Formula & Case & Functional & Remark & Initial-state part of the Cl 2p3/2 shift (relative to Cl bonded to Nb in gaseous NbCl5, the mean over its unlike such atoms) [eV] \\
\hline
pristine p(2×2)-reconstructed Si(100) with buckled dimers & Cl atom (in Cl2Nb; bonded to Nb; one of 2 alike) of reacted NbCl5 (split into Cl2Nb (on Si) and 3 × Cl (on Si)), adsorbate coverage of 0.85 per nm² & r²SCAN ΔSCF on r²SCAN+rVV10 geometries & not checked against measurements; other products may be lower & -0.12 \\